{"compound": "wurtzite ZnO", "space_group": "P63mc", "system": "Ag on Zn's site next to Si on Zn's site, charge +2, spin 1/2, about C1 symmetry, nucleus: Si with 4 O at 1.63 to 1.67 Å, part of the defect, 3.59 Å from the atom with the most spin", "method": "hybrid DFT (HSE06)", "atomic spin population (Voronoi partitioning) [electrons]": 0.000}
{"compound": "β-Si3N4", "space_group": "P63/m", "system": "Hg on Si's site, charge +1, spin 3/2, about C1 symmetry, nucleus: Si with 4 N at 1.71 to 1.74 Å, 3.66 Å from the atom with the most spin", "method": "r2SCAN on HSE06 geometries", "remark": "the ground state is unsure", "atomic spin population (Voronoi partitioning) [electrons]": 0.001}
{"compound": "wurtzite AlN", "system": "Si atom occupying an Al lattice site neighboring a Mg atom occupying an Al lattice site, charge +1, spin 1/2, about C1 symmetry, nucleus: Si with 4 N at 1.74 to 1.79 Å, part of the defect, 3.78 Å from the atom with the most spin", "method": "hybrid DFT (HSE06)", "atomic spin population (Voronoi partitioning) [electrons]": 0.000}
{"compound": "monoclinic HfO2", "system": "O self-interstitial neighboring a Nb atom occupying a Hf lattice site, charge 0, spin 1/2, about C1 symmetry, nucleus: Hf with 8 O at 2.04 to 2.36 Å, 2.18 Å from the atom with the most spin", "method": "DD-PBE0 on HSE06 geometries", "remark": "this charge is never the stable one", "atomic spin population (Voronoi partitioning) [electrons]": -0.013}
{"compound": "sinoite (N2OSi2)", "system": "Cr atom occupying a Si lattice site, charge -2, spin 2, about C1 symmetry, nucleus: Si with 1 O at 1.65 Å and 3 N at 1.65 to 1.76 Å, 3.22 Å from the atom with the most spin", "method": "DD-PBE0 on HSE06 geometries", "atomic spin population (Voronoi partitioning) [electrons]": 0.009}
{"compound": "rutile O2Sn", "space_group": "P4_2/mnm", "system": "Hg atom occupying a Sn lattice site, charge -1, spin 1/2, about C2h symmetry, nucleus: Sn with 6 O at 1.97 to 2.08 Å, 3.22 Å from the atom with the most spin, mean of 2 alike", "method": "r2SCAN on HSE06 geometries", "atomic spin population (Voronoi partitioning) [electrons]": 0.000}
{"compound": "hexagonal La2O3", "space_group": "P-3m1", "system": "Hf on La's site next to Hf on La's site, charge +1, spin 1/2, about C1 symmetry, nucleus: La with 7 O at 2.39 to 2.63 Å, 4.01 Å from the atom with the most spin", "method": "DD-PBE0 on HSE06 geometries", "remark": "this charge is never the stable one", "atomic spin population (Voronoi partitioning) [electrons]": 0.005}
{"compound": "m-O2Zr", "system": "O-site vacancy neighboring a Nb atom occupying a Zr lattice site, charge -1, spin 1, on the O site with 4 Zr at a mean 2.21 Å, about C1 symmetry, nucleus: Zr with 6 O at 2.08 to 2.20 Å, 3.31 Å from the atom with the most spin", "method": "r2SCAN on HSE06 geometries", "atomic spin population (Voronoi partitioning) [electrons]": 0.057}
{"compound": "zinc-blende InP", "space_group": "F-43m", "system": "In-site vacancy neighboring an O atom occupying a P lattice site, charge -1, spin 1/2, about Cs symmetry, nucleus: In with 4 P at 2.53 to 2.60 Å, 6.36 Å from the atom with the most spin, mean of 2 alike", "method": "r2SCAN on HSE06 geometries", "atomic spin population (Voronoi partitioning) [electrons]": 0.008}
{"compound": "4H-CSi", "system": "C self-interstitial neighboring a vanadium atom occupying a Si lattice site, 4H polytype, charge 0, spin 1/2, on the quasi-cubic site of Si, about Cs symmetry, nucleus: Si with 4 C at 1.84 to 1.90 Å, 3.13 Å from the atom with the most spin, mean of 2 alike", "method": "hybrid DFT (HSE06)", "atomic spin population (Voronoi partitioning) [electrons]": 0.003, "atomic s spin population ρs (PAW sphere) [electrons]": 0.002, "PAW-sphere p spin population of the atom [electrons]": 0.002}
{"compound": "β-Ga2O3", "space_group": "C2/m", "system": "Sn atom occupying a Ga lattice site neighboring a Be atom occupying a Ga lattice site, charge +1, spin 1/2, on the Ga site with 4 O at a mean 1.84 Å and the Ga site with 6 O at a mean 2.00 Å, about Cs symmetry, nucleus: Sn with 6 O at 2.02 to 2.09 Å, part of the defect, 3.58 Å from the atom with the most spin", "method": "hybrid DFT (HSE06)", "atomic spin population (Voronoi partitioning) [electrons]": 0.000}
{"compound": "HfZrO4", "space_group": "Pc", "system": "La on Zr's site next to W on Hf's site, polar orthorhombic phase, Hf and Zr in alternate (001) planes, charge -2, spin 3/2, about C1 symmetry, nucleus: O with 1 Hf at 2.05 Å, 1 W at 2.11 Å, 1 Zr at 2.18 Å and 1 La at 2.83 Å, 2.11 Å from the atom with the most spin", "method": "r2SCAN on HSE06 geometries", "atomic spin population (Voronoi partitioning) [electrons]": 0.113}
{"compound": "wurtzite GaN", "space_group": "P63mc", "system": "Mn on Ga's site next to interstitial F, charge +1, spin 1, about Cs symmetry, nucleus: Mn with 1 F at 1.85 Å and 4 N at 1.87 to 1.91 Å, part of the defect and with the most spin", "method": "r2SCAN on HSE06 geometries", "remark": "may be spin-contaminated", "atomic spin population (Voronoi partitioning) [electrons]": 2.342}
{"compound": "diamond cubic Si", "space_group": "Fd-3m", "system": "S at a substitutional site neighboring Pt at a substitutional site, charge 0, spin 1, about C3v symmetry, nucleus: Pt with 3 Si at 2.32 to 2.33 Å and 1 S at 2.42 Å, part of the defect and with the most spin", "method": "r2SCAN on HSE06 geometries", "remark": "the ground state is unsure; sensitive to the k-mesh", "atomic spin population (Voronoi partitioning) [electrons]": 0.444}
{"compound": "HfO4Si", "space_group": "I4_1/amd", "system": "Ni atom occupying a Hf lattice site, charge -1, spin 3/2, about Cs symmetry, nucleus: Si with 4 O at 1.62 Å, 2.82 Å from the atom with the most spin", "method": "PBEsol on HSE06 geometries", "atomic spin population (Voronoi partitioning) [electrons]": 0.002}
{"compound": "3C-GaP", "system": "Pd atom occupying a Ga lattice site, charge 0, spin 3/2, about Td symmetry, nucleus: P with 4 Ga at 2.36 to 2.37 Å, 5.94 Å from the atom with the most spin, mean of 12 alike", "method": "DD-PBE0 on HSE06 geometries", "remark": "the ground state is unsure", "atomic spin population (Voronoi partitioning) [electrons]": 0.032}
{"compound": "antiferrodistortive O3SrTi", "system": "Tc atom occupying a Ti lattice site, charge +1, spin 1, about C1 symmetry, nucleus: Ti with 6 O at 1.89 to 2.01 Å, 3.91 Å from the atom with the most spin", "method": "DD-PBE0 on HSE06 geometries", "remark": "some of the distortion may be the host's own", "atomic spin population (Voronoi partitioning) [electrons]": 0.017}
{"compound": "zinc-blende SiGe", "space_group": "F-43m", "system": "Ag on Si's site, an ordered alloy, charge +1, spin 1, about Cs symmetry, nucleus: Ge with 3 Si at 2.38 to 2.39 Å and 1 Ag at 2.52 Å, with the most spin", "method": "r2SCAN on HSE06 geometries", "atomic spin population (Voronoi partitioning) [electrons]": 0.262}
{"compound": "C", "space_group": "Fd-3m", "system": "Mg on C's site next to O on C's site, charge 0, spin 1, about Cs symmetry, nucleus: C with 3 C at 1.49 to 1.50 Å and 1 Mg at 2.01 Å, 4.31 Å from the atom with the most spin", "method": "r2SCAN on HSE06 geometries", "remark": "the ground state is unsure", "atomic spin population (Voronoi partitioning) [electrons]": 0.399}
{"compound": "alpha-quartz GeO2", "space_group": "P3121", "system": "Hf on Ge's site next to Hf on Ge's site, charge +1, spin 1/2, about C1 symmetry, nucleus: Ge with 4 O at 1.73 to 1.74 Å, 3.36 Å from the atom with the most spin", "method": "PBEsol on HSE06 geometries", "remark": "a lower, rearranged state exists", "atomic spin population (Voronoi partitioning) [electrons]": -0.001}
{"compound": "alpha-Al2O3", "system": "O-site vacancy neighboring an Y atom occupying an Al lattice site, charge -1, spin 1/2, about C1 symmetry, nucleus: Y with 7 O at 2.12 to 2.99 Å, part of the defect and with the most spin", "method": "PBEsol on HSE06 geometries", "atomic spin population (Voronoi partitioning) [electrons]": 0.350}
{"compound": "rutile O2Ti", "system": "Pt atom occupying a Ti lattice site, charge +1, spin 1/2, about C1 symmetry, nucleus: Pt with 6 O at 1.90 to 1.99 Å, part of the defect, 1.9 Å from the atom with the most spin", "method": "DD-PBE0 on HSE06 geometries", "atomic spin population (Voronoi partitioning) [electrons]": 0.315}